DFT results

Q: What does r2SCAN+rVV10 give for SiBOxNy glass (Si:B = 94:6, O:N = 18:82) (remark: a learned potential made the glass)?
A: The high-frequency dielectric constant is 3.79 and the ε(0) is 7.74.

Q: What does r2SCAN+rVV10 give for Si0.71P0.15Mg0.14O1.935 glass (remark: a learned potential made the glass)?
A: The high-frequency dielectric constant is 2.29 and the ε(0) is 4.81.

Task: estimate the r2SCAN+rVV10 result for amorphous Al56Si30P14 oxide (remark: a learned potential made the glass; the cells have voids).
Answer: high-frequency dielectric constant 2.44 and ε(0) 5.90

Q: What does r2SCAN+rVV10 give for SiCaBOxNy glass (Si:Ca:B = 62:26:12, O:N = 59:41) (remark: a learned potential made the glass)?
A: The high-frequency dielectric constant is 3.12 and the ε(0) is 8.96.

Q: What does r2SCAN+rVV10 give for SiCaOxNy glass (Si:Ca = 76:24, O:N = 82:18) (remark: a learned potential made the glass)?
A: The high-frequency dielectric constant is 2.74 and the ε(0) is 7.17.

Q: What does r2SCAN+rVV10 give for amorphous Si81Ca19 oxynitride with 14% N (remark: a learned potential made the glass)?
A: The high-frequency dielectric constant is 2.56 and the ε(0) is 6.21.

Q: What does r2SCAN+rVV10 give for Ge0.31Te0.5Se0.19 glass (remark: a learned potential made the glass)?
A: The high-frequency dielectric constant is 12.6 and the ε(0) is 22.3.

Q: What does r2SCAN+rVV10 give for amorphous As37Se34Te29 (remark: a learned potential made the glass)?
A: The high-frequency dielectric constant is 11.5 and the ε(0) is 18.0.

Task: estimate the r2SCAN+rVV10 result for SiAlOxNy glass (Si:Al = 90:10, O:N = 80:20) (remark: a learned potential made the glass).
Answer: high-frequency dielectric constant 2.61 and ε(0) 5.29

Q: What does r2SCAN+rVV10 give for Si–C–H glass (29 at.% Si, 38 at.% C and 33 at.% H, ρ = 2.379 g/cm³) (remark: a learned potential made the glass)?
A: The high-frequency dielectric constant is 5.47 and the ε(0) is 7.79.

Q: What does r2SCAN+rVV10 give for amorphous Sn74Si10Al9W7 oxide (remark: a learned potential made the glass)?
A: The high-frequency dielectric constant is 3.85 and the ε(0) is 12.7.

Task: estimate the r2SCAN+rVV10 result for amorphous Hf56Ta27Al17 oxide (remark: a learned potential made the glass).
Answer: high-frequency dielectric constant 4.13 and ε(0) 16.5